DFT results

## tetragonal C1 Ga2 Ti6 in P4/mmm, #123, C_i⁰ defect, periodic cell with 36 atoms
PBEsol results
electronic DOS in a window of about ±0.4 eV centered on the Fermi energy: 0.876 states/eV per atom

## SrBi2O6 in P-31m, Ru substituting for Bi, 25% Ru
evGW0@r2SCAN results
calculated largest spacing between adjacent energy levels near the Fermi level: 1.581 eV
calculated electronic gap between occupied and empty levels: 1.581 eV
experimental value: undoped SrBi2O6 (P-31m): optical gap 2.0 eV (diffuse reflectance)

## monoclinic ordered InSe0.75S0.25 in Pm, #6, ultrathin sheet, 1 layer thick
HISS results
remark: doubtful
E_vac − E_CBM: 4.12 eV

## monoclinic Ag2 Co1 Y8 in C2/m, #12
LDA results
electronic DOS in a window of about ±0.4 eV centered on the Fermi energy: 1.032 states/eV per atom